Computed values

We ran r2SCAN+rVV10//rev-vdW-DF2 on the reaction Si3H8* → SiH3SiHSiH3* + H* on Co/Si-terminated CoSi(100) precovered with 1.9 (EtCp) per nm² (1.56 nm² cell) (remark: the same calculation in rev-vdW-DF2 missed its lab check on clean surfaces' barriers; the barrier may be too high, as the path starts above the reactants' lowest state; the slab's lower magnetic state isn't used) and found that its reverse activation barrier from the separately adsorbed products is 1.00 eV and its energy of the transition state relative to the gas-phase reactant is -2.83 eV. We ran r2SCAN+rVV10 on the reaction Si-OH + CH3OH → Si-OCH3 + H2O of one molecule with one Si-OH bond in SiO2 glass with six Si atoms per OH group (represented by Si36O75H6) (at a 1.61 Å scissile bond chosen as representative, where the attacked silicon has 4 O ligands and the leaving oxygen binds 1 H and 1 Si at 123° to the bond) (remark: barely checked against measurements; the glass is a bond-switching model; other bonds change too; probably about 0.2 eV too low, to judge by coupled cluster on molecules; includes the molecule's move from another atom, where it may react more easily) and found that its activation barrier (from the molecule's lowest state beside the bond) is 1.71 eV. We ran HSEsol on Al_Mg-v_Mg in MgO (lowest-energy configuration for each charge state) (remark: the supercell may bias an open shell's anisotropy; not checked against measurements) and found that its slope of the formation energy with tensile biaxial strain in the (001) plane (charge 0, minimum over orientations) is 36 meV/%, its slope of the formation energy with tensile biaxial strain in the (001) plane (charge 0, maximum over orientations) is 47 meV/%, its slope of the formation energy with tensile strain under uniaxial stress along [110] (charge 0, minimum over orientations) is 3 meV/% and its slope of the formation energy with tensile strain under uniaxial stress along [110] (charge 0, maximum over orientations) is 30 meV/%. We ran HSE on H interstitial in an amorphous In-Ge mixed oxide (In:Ge = 5:1 by moles of metal) (local coordination 1 Ge, mean of 4 sites) (remark: a learned potential made the glass; not checked against measurements; in r2SCAN it would probably ionise first at some sites) and found that its lowest single-hop barrier (charge -1, H moves among the metals) is 0.68 eV. When an O atom (bonded to 1 Ga and 3 Zn at 1.86 to 2.10 Å) in amorphous oxide with a metal composition of In:Ga:Zn = 1:1:4 (defect-free, melt-quenched sample 5) is calculated with HSE06 on r2SCAN geometries (remark: such values missed their lab check; a learned potential made the glass), the quadrupole coupling C_Q of ¹⁷O is 4.34 MHz. We ran DD-RSH-CAM on Ta on Mg's site in MgZn3Se4 [P-43m] (an ordered alloy) (remark: spin-orbit coupling matters here, and is left out; less sure for a partly filled d or f shell) and found that its transition level above valence band (+3/+2) is 0.79 eV, its transition level below conduction band (+3/+2) is 2.59 eV, its transition level above valence band (+2/+1) is 1.30 eV, its transition level below conduction band (+2/+1) is 2.07 eV, its transition level above valence band (+1/0) is 3.03 eV and its transition level below conduction band (+1/0) is 0.34 eV. We ran HSE06 on r2SCAN geometries on a Ga atom (bonded to 4 O; 3.25 Å from the defect) at an O vacancy with one H 2.7 Å away (charge -1; as H on metal; the missing O was bonded to 2 In and 2 Zn; the metals nearest to the vacant site are In at 1.7 Å, Zn at 1.9 Å, In at 2.0 Å, Zn at 2.7 Å and Ga at 3.6 Å) in amorphous oxide with a metal composition of In:Ga:Zn = 5:1:6 (remark: such values missed their lab check; a learned potential made the glass; it may ionize in a larger cell; metals trap two of the electrons, and in HSE06 such forms are almost never as stable as charge +1; the sign means little, as η is near 1) and found that its quadrupole coupling C_Q of ⁷¹Ga is 21.3 MHz. When the conversion of [TeO(OH)2(H2O)] to [Te(C2HO4)(OH)3] in water with uptake of C2H2O4 and release of H2O (ligand, in any protonation state: oxalate) is calculated with ωB97M-V/SMD//B3LYP-D4 with no outer waters (remark: not checked against measurements, and ωB97M-V/SMD's mean absolute error on binding constants is 9.3 log units), the log10 of the equilibrium constant at 25 °C is 5.3 and the standard Gibbs energy of reaction at 25 °C is -30.1 kJ/mol. When W on Hf's site in HfO2 [Pca21] (charge 0, spin 1, about C1 symmetry, nucleus: Hf with 7 O at 2.04 to 2.24 Å, 3.43 Å from the atom with the most spin) is calculated with HSE (remark: hardly checked against measurements for such a metal; the electron may be partly the host's own; the isotropic part lacks core polarization), the isotropic ¹⁷⁷Hf hyperfine coupling a is 10.6 MHz and the axial ¹⁷⁷Hf hyperfine coupling b (A∥ = a + 2b) is 0.28 MHz. We ran DD-r2SCAN on the point defect F_O in theta-Al2O3 (O site with 3 Al ligands, mean bond length 1.79 Å, net spin moment 1 μB when the charge is 0 and 0 μB when it is -1, metastable geometry at charge -1) (remark: one charge is never the lowest (negative U)) and found that its mass-weighted displacement ΔQ between the charge states (0/-1) is 3.07 amu^½ Å and its largest displacement of an atom between the charge states (0/-1) is 0.51 Å. When Sn substituting for Ru at the Σ5 (310)[001] symmetric tilt grain boundary in CsCl-type RuAl (1.18 solute atoms per nm²) is calculated with r²SCAN (remark: not checked against measurements), the segregation energy from the same sort of site in bulk RuAl (negative if bound) (most stable site) is -0.87 eV. We ran r²SCAN on an H atom (neighbours Ga at 1.66 Å (which has 5 O), Zn at 1.84 Å (4 O); nearest O at 2.49 and 2.52 Å) at interstitial H (charge -1; as H on metal; nearest metals Ga at 1.7 Å, Zn at 1.8 Å, Ga at 2.8 Å, Ga at 3.0 Å and Ga at 3.1 Å) in amorphous In-Ga-Zn oxide (In:Ga:Zn = 1:4:1) (remark: such values missed their lab check, which had only other elements; a learned potential made the glass; usually not the lowest form at this charge) and found that its quadrupole coupling C_Q of ²H is 0.047 MHz and its field-gradient asymmetry η is 0.67. We ran r²SCAN on SnO2 [P42/mnm] (rutile-type structure, in tension along [001], other stresses relaxed) (remark: past the first instability in r2SCAN) and found that its lowest phonon frequency (over a small supercell's wavevectors without the translations, negative if imaginary, at 22.5% tensile strain) is -1.88 THz. When an O atom (bonded to C, and to Ir of the surface) of intact adsorbed Co(CO)3(NO) on Ir(111) with a quarter monolayer of O adsorbed at fcc hollows in a (2×2) pattern (coverage 0.98 × 10¹⁴ cm⁻²) is calculated with r2SCAN ΔSCF on r2SCAN+rVV10 geometries (remark: its lab check passed, but had no case like this; partly dissociated, with a bond stretched by over 18%; at best metastable, as a reacted form is lower), the core-level O 1s binding energy (from the Fermi level, calibrated to one measured line) is 530.64 eV. When a free-standing 2.2 nm thick (110) film of Os2Al3 [I4/mmm] (10 atomic layers) is calculated with RPBE on rescaled r2SCAN geometries (remark: this method missed its lab check on elements' work functions), the work function is 4.69 eV. When the aqueous-phase conversion of [Cr(C2H8NO)(OH)(H2O)4]³⁺ to [Cr(C2H7NO)(C2H8NO)(OH)(H2O)2]³⁺ by uptake of neutral C2H7NO and loss of 2 H2O (ligand, in any protonation state: ethanolamine) is calculated with PBE0-D3(BJ)/SMD//B3LYP-D4 with no outer waters (remark: the same calculation in ωB97M-V/SMD missed its lab check; the method's mean absolute error on like measurements is 10.0 log units), the log10 of the binding constant at 25 °C is 9.4. We ran HSE06 on r2SCAN geometries on a Ga atom (neighbours O at 1.83, 1.89 and 1.90 Å; H at 1.58 Å; nearest metal Zn at 3.04 Å; 1.58 Å from the defect) at an O vacancy holding one H (charge 0; as H on metal; the missing O was bonded to 2 Ga and 1 Zn; nearest metals Ga at 1.7 Å, Ga at 1.9 Å, Zn at 2.6 Å, Ga at 3.0 Å and Ga at 3.2 Å) in amorphous oxide with a metal composition of In:Ga:Zn = 1:2:1 (remark: a learned potential made the glass; it may ionize in a larger cell; this form is never the stable one in HSE06) and found that its net s spin on the atom (in its PAW sphere) is 0.030 electrons, its net p spin on the atom (in its PAW sphere) is 0.029 electrons and its net d spin on the atom (in its PAW sphere) is 0.003 electrons. When the surface reaction CH3OH(ads) → CH3(ads) + OH(ads) on CH2CHCH2-covered Rh(211) (2.8 CH2CHCH2 per nm²) (1.07 nm² of surface per periodic cell) is calculated with optB88-vdW//rev-vdW-DF2 (remark: not checked against measurements), the reaction energy (each species adsorbed separately) is -0.33 eV. We ran DD-RSH-CAM on the point defect Ba_In in AlInP2 [P-4m2] (remark: a charge may not be stable; this method missed its lab check on levels) and found that its emission width at 300 K (electron capture at charge 0) is 0.30 eV. When a Ge dangling bond (backed by three O) with added OH near the interface of nitrided GeO2 on Ge(001) (at a depth of 5.1 Å in amorphous GeO2 from interface 1) is calculated with HISS (remark: one site in one model; the site was built around H, so may be tight; a lower structure may be missing; not checked against measurements), the binding energy (positive if bound) relative to a free OH radical (charge 0 before and after) is 4.57 eV, the binding energy (positive if bound) relative to a free OH radical (Fermi level at mid-gap of Ge) is 4.57 eV and the binding energy (positive if bound) relative to a free OH radical (Fermi level at the CBM of Ge) is 4.35 eV. When the reaction O-TaCl3(OH)* + H2O → O-TaCl2(OH)2* + HCl (co-reactant's ligand exchange; following O-H* + TaCl5 → O-TaCl4* + HCl and then O-TaCl4* + H2O → O-TaCl3(OH)* + HCl; the grafted Ta is bonded to one O and one OH of the surface) on (101) surface of α-cristobalite SiO2 with 4.9 Q³ silanols per nm² (calculated in a cell of 1.63 square nanometers) is calculated with r2SCAN+rVV10 (remark: not checked against measurements), the reaction energy (from the separated reactants to the separated products) is 0.13 eV, the reaction energy (from the separated reactants to the separated products, at the best site found) is -0.17 eV, the reaction energy (from the separated reactants to the adsorbed products, before desorption) is -0.41 eV and the desorption energy of the gaseous product is 0.54 eV. When the point defect Pd_Zn in sphalerite (SZn) is calculated with HSE (remark: less sure for a partly filled d or f shell; a charge may not be stable; the host's gap may be too narrow), the transition level above valence band (-1/-2) is 3.11 eV and the transition level below conduction band (-1/-2) is 0.27 eV. We ran GGA-PBEsol on polar orthorhombic (Pca21) ZrO2 with Ce on 6.25% of the cation sites (clamped to the polar phase's (001) plane at +2% biaxial strain, in its own lowest orientation, one quasi-random Zr30Ce2O64 cell) (remark: not checked against measurements) and found that its energy relative to the polar Pca21 film is -10.2 meV per formula unit. When gaseous AsO2 (name: arsenic dioxide) is calculated with binary-encounter-Bethe (BEB) theory on Hartree-Fock orbitals with an ωB97M-V threshold (remark: this method missed its lab check; its ionization threshold is unsure), the peak total electron-impact ionization cross section is 5.44 Å².